First-principles data

With r²SCAN+rVV10, we obtain for tetragonal ZrO₂:Al,W (P42/nmc, 6.25% Al and 3.12% W relative to all cations) (zero external stress, random alloy modelled by one Zr₂₉Al₂WO₆₄ SQS) (remark: the tetragonal cell is distorted, and is tetragonal only on average) an effective coordination number of aluminum of 4.0, a d_mean(Al), bond length of 1.810 Å, an effective coordination number of zirconium of 6.3, a d_mean(Zr), bond length of 2.136 Å, an effective coordination number of tungsten of 5.3 and a d_mean(W), bond length of 1.888 Å.
Calculations on w-Al₀.₆₇Sc₀.₃₃N:La with La at 8.33% of cation sites ((0001) film, equibiaxial strain -2%, one SQS realization, cell contents Al₂₈Sc₁₆La₄N₄₈) with r²SCAN+rVV10 yield an effective coordination number of aluminum of 4.0, a d_mean(Al), bond length of 1.904 Å, an effective coordination number of scandium of 4.0, a d_mean(Sc), bond length of 2.079 Å, an effective coordination number of lanthanum of 4.0 and a d_mean(La), bond length of 2.323 Å.
Calculations on (Mg, Hf)-codoped w-AlN with Mg on 16.7% and Hf on 16.7% of cation sites (zero external stress, random alloy modelled by one Al₃₂Mg₈Hf₈N₄₈ SQS) with r²SCAN+rVV10 yield an effective coordination number of aluminum of 3.9, a d_mean(Al), bond length of 1.902 Å, an effective coordination number of magnesium of 3.9, a d_mean(Mg), bond length of 2.060 Å, an effective coordination number of hafnium of 4.0 and a d_mean(Hf), bond length of 2.042 Å.
Calculations on w-Al₀.₈₃Sc₀.₁₇N:In with In at 16.7% of cation sites (zero external stress, random alloy modelled by one Al₃₂Sc₈In₈N₄₈ SQS) with r²SCAN+rVV10 yield an effective coordination number of aluminum of 4.0, a d_mean(Al), bond length of 1.907 Å, an effective coordination number of indium of 4.0, a d_mean(In), bond length of 2.125 Å, an effective coordination number of scandium of 4.0 and a d_mean(Sc), bond length of 2.077 Å.
Calculations on Al-doped tetragonal (P42/nmc) HfO₂ with Al on 6.25% of cation sites and compensating vacancies on 1.56% of O sites (in-plane lattice fixed to the polar phase's (001) plane at +3% biaxial strain, most stable orientation of this phase, one Hf₃₀Al₂O₆₃ special quasirandom structure) with r²SCAN+rVV10 (remark: the tetragonal cell is distorted, and is tetragonal only on average) yield an effective coordination number of aluminum of 4.3, a d_mean(Al), bond length of 1.835 Å, an effective coordination number of hafnium of 6.0, a d_mean(Hf), bond length of 2.118 Å, an effective coordination number of oxygen of 3.0 and a d_mean(O), bond length of 2.096 Å.
With r²SCAN+rVV10, we obtain for wurtzite Al0.67Sc0.33N with Lu on 16.7% of the cation sites (stress-free, one quasi-random Al24Sc16Lu8N48 cell) an effective coordination number of aluminum of 3.9, a d_mean(Al), bond length of 1.917 Å, an effective coordination number of scandium of 4.0, a d_mean(Sc), bond length of 2.097 Å, an effective coordination number of lutetium of 4.1 and a d_mean(Lu), bond length of 2.176 Å.
With r²SCAN+rVV10, we obtain for h-BN-like AlN with 16.7% Sc substitution on the cation sublattice, layers constrained to be planar (in-plane lattice fixed to that of wurtzite (0001) at -2% biaxial strain, one Al₄₀Sc₈N₄₈ special quasirandom structure) an effective coordination number of aluminum of 3.2, a d_mean(Al), bond length of 1.785 Å, an effective coordination number of scandium of 4.1, a d_mean(Sc), bond length of 1.989 Å, an effective coordination number of nitrogen of 3.2 and a d_mean(N), bond length of 1.805 Å.
With r²SCAN+rVV10, we obtain for the wurtzite polymorph of Al₀.₆₇Sc₀.₃₃N with 2.08 vacancies per 100 cation sites charge-balanced by 2.08 vacancies per 100 N sites (zero external stress, random alloy modelled by one Al₃₁Sc₁₆N₄₇ SQS) an effective coordination number of aluminum of 3.9, a d_mean(Al), bond length of 1.900 Å, an effective coordination number of scandium of 4.0, a d_mean(Sc), bond length of 2.081 Å, an effective coordination number of nitrogen of 3.7 and a d_mean(N), bond length of 1.941 Å.